formula  case  functional  remark  ΔE<sub>removal</sub> at the most favorable site found, with any ligands drawn from the surface [eV]
Ge(100)-(2×1) with each dimer capped by two Cl, one per atom, plus 12.5 adsorbed O per nm²  removal of one surface atom as GeO(g), surface unit cell of 1.28 nm²  HSE06//r²SCAN+rVV10  not checked against measurements; a rebuilt layer, which a real surface needn't reach; an upper bound  3.45
I/Au(100) with 8.9 I atoms nm⁻² adsorbed on the originally clean surface  removal of one surface atom as AuI(g), surface unit cell of 1.34 nm²  rev-vdW-DF2//r²SCAN+rVV10  not checked against measurements; a rebuilt layer, which a real surface needn't reach; an upper bound  1.89
initially bare 4H-SiC(11-20), after adsorbing 18.6 H per nm²  removal of one surface atom as SiH3(g), 1.07 nm² cell  HSE06//r²SCAN+rVV10  not checked against measurements; a rebuilt layer, which a real surface needn't reach; an upper bound  2.86
GaN(10-10), with one NH2 on each top Ga and one H on each top N, after adsorbing 4.1 HF per nm²  removal of one surface atom as NH3(g), 0.99 nm² cell  rev-vdW-DF2//r²SCAN+rVV10  not checked against measurements; an upper bound  0.53
initially bare Si(111)-(2×2) adatom–rest-atom surface after adsorption of 3.9 HCl per nm²  removal of one surface atom as SiCl2(g), surface unit cell of 1.53 nm²  HSE06//r²SCAN+rVV10  not checked against measurements; a rebuilt layer, which a real surface needn't reach; an upper bound  4.49